Computed values

interstitially incorporated Mg in H-containing amorphous SiOCN (11% H), E_F = E_g/2 above the VBM by HSE06 on r2SCAN geometries (remark: not checked against measurements; the glass is a bond-switching model; no lower charge was tried) → most stable charge state 0.00 e
GaSb (F-43m), interstitial Be at the core of the 90° Shockley partial dislocation with Sb core atoms, Burgers vector 1/6⟨112⟩, line along ⟨110⟩, glide plane (111), core structure: glide set, with the double-period reconstruction, one defect per 17.3 Å of line by HSE06 on r2SCAN geometries (remark: not checked against measurements; an electronic state is unsure) → most stable charge state (at the core, Fermi level at mid-gap) -2 e, most stable charge state (in the bulk, Fermi level at mid-gap) 0.00 e